DFT results

Task: estimate the HSE06, with r²SCAN's spin-orbit correction result for BaSiO3 in P212121.
Answer: calculated band gap in the photodiode 6.37 eV

Task: estimate the r2SCAN result for the Fe2CoSn3 (110) surface in Cmmm, orthorhombic.
Answer: work function 4.30 eV

Q: What does r²SCAN+rVV10 give for WSeS in P-3m1?
A: The shear modulus is 40 GPa and the Young's modulus is 98 GPa.

Task: estimate the r2SCAN result for Tc2Fe3Si in I41/amd, tetragonal.
Answer: chroma C* 1, lightness L* 81.9, redness a* 0.00, yellowness b* 1, least plasma energy over polarisations 1.74 eV and ratio of the second-greatest to the greatest of the three principal plasma energies 0.68

Q: What does phonons alone in r²SCAN, at 300 K give for Sc4AsS3 in I4/mmm, tetragonal?
A: The mean free path of electrons at 300 K in r2SCAN, with any correction for spin-orbit coupling is 4.5 nm and the phonon-limited resistivity at 300 K is 25.95 μΩ cm.

Task: estimate the r²SCAN+rVV10, from the optical spectrum result for Sn4Se4Br in I4/m, tetragonal.
Answer: plasma energy of the free electrons 3.04 eV

Q: What does r2SCAN give for Sr2SnO4 in Cmce?
A: The density is 5.71 g/cm³, the energy above competing phases is -10 meV/atom and the cohesive energy is 5.24 eV/atom.

Task: estimate the ensemble Monte Carlo (on r²SCAN's valleys corrected by HSE06, with an input set by hand) result for BaYCuSe3 in Cmcm, orthorhombic (bands: hse06, direction: fastest, kelvin: 300, field: 100, length: 50, mass: 0.44) (remark: with an input chosen by hand).
Answer: mean velocity of electrons over their first 50 nm at 100 kV/cm 0.43 10⁷ cm/s and electron mobility along the field by Monte Carlo 46 cm²/(V s)

Q: What does HSE06 give for CaBi4O9 in P2/c, monoclinic?
A: The formation energy is -1.21 eV per atom.

Q: What does r2SCAN give for NbRu5 in Cmmm, orthorhombic?
A: The density is 11.60 g/cm³, the energy above competing phases is 76 meV/atom, the cohesive energy is 6.37 eV/atom and the states at Fermi level is 0.96 per eV per atom.

Task: estimate the r2SCAN result for PdAg in Pm-3m, cubic.
Answer: density 11.02 g/cm³, energy above competing phases 45 meV/atom, cohesive energy 3.52 eV/atom and states at Fermi level 0.23 per eV per atom

Task: estimate the r²SCAN's bands fitted to HSE06's (with spin-orbit coupling) result for Mg3Te2Se in Cc, monoclinic.
Answer: band gap of the bands used, in HSE06 with spin-orbit coupling 2.98 eV